* amorphous Sn15Te78Se7: r²SCAN with HSE06's shift (remark: a learned potential made the glass; this method failed a lab check: Tauc gap, between like materials) calculated Tauc gap 0.297 eV
* amorphous (HfO2)0.568(Ta2O5)0.235(SiO2)0.198: r²SCAN with HSE06's shift (remark: a learned potential made the glass) calculated Tauc gap 4.89 eV, index of refraction at 633 nm 2.000